Calculated properties

1. KMnAlO$_{4}$ [P2/m]: r2SCAN+U heat of formation -2.48 eV per atom
2. MgMnP$_{2}$S$_{6}$ [C2]: r2SCAN+rVV10 heat of formation -0.79 eV per atom
3. La$_{2}$CuAgSb$_{4}$ [P$\bar{4}$m2]: r2SCAN meta-GGA heat of formation -0.82 eV per atom
4. Sc$_{2}$Ir$_{3}$Si$_{2}$ [Pbam]: r2SCAN meta-GGA heat of formation -1.05 eV per atom
5. Si$_{4}$BiAs$_{5}$ [Cm]: r2SCAN+rVV10 heat of formation -0.05 eV per atom
6. HgTe [Cmcm]: r2SCAN+D4 heat of formation -0.01 eV per atom [expt.: HgTe (F-43m): formation enthalpy = -33.9 kJ/mol (298 K)]
7. Bi$_{2}$HgF$_{8}$ [R$\bar{3}$m]: r2SCAN meta-GGA heat of formation -2.31 eV per atom
8. NaCo₂Te₂ [I4/mmm]: r2SCAN meta-GGA heat of formation -0.25 eV per atom